First-principles data

1. K<sub>3</sub>Ta<sub>3</sub>O<sub>6</sub>(BO<sub>3</sub>)<sub>2</sub> (P-62m, #189): DFT-r2SCAN ion-clamped dielectric constant (r²SCAN) 3.87
2. Ca<sub>4</sub>Se<sub>3</sub>Cl<sub>2</sub> (C2/m, #12): DFT-r2SCAN ion-clamped dielectric constant (r²SCAN) 3.92
3. rock-salt lithium chloride (Fm-3m, #225): DFT-r2SCAN ion-clamped dielectric constant (r²SCAN) 2.84; vs measured: electronic permittivity 2.7 (NaCl type, infrared reflectivity oscillator fit)
4. CdZnS<sub>2</sub> (I-42d, #122): DFT-r2SCAN ion-clamped dielectric constant (r²SCAN) 5.51
5. NaLi(HSO<sub>4</sub>)<sub>2</sub> (P1, #1): DFT-r2SCAN ion-clamped dielectric constant (r²SCAN) 2.22
6. CaNb<sub>2</sub>O<sub>6</sub> (calcium metaniobate) (Pbcn, #60): DFT-r2SCAN ion-clamped dielectric constant (r²SCAN) 4.31
7. CsBiCl6 (R-3m): DFT-r2SCAN ion-clamped dielectric constant (r²SCAN) 3.87
8. YI<sub>3</sub> (yttrium(III) iodide) (R-3, #148): DFT-r2SCAN ion-clamped dielectric constant (r²SCAN) 4.14